Crystal; System; Method; Remark; Smallest bonded Cu–Cu distance [Å]; Longest Cu-Cu bond distance [Å]; Interatomic distance of the Cu-C bond (substrate to adsorbate) [Å]
bare Cu(111); "surface Cu atom (bonded to 9 Cu, and to C of the adsorbate; 0.2 Å above the adsorbate-free surface's top heavy atom; one of 2 alike) beside the adsorbed product of the step Mo(CO)6 → Mo(CO)5* + CO*, coverage 1.14 per nm²"; r2SCAN+rVV10; the product may have lower forms; 2.49; 2.61; 2.45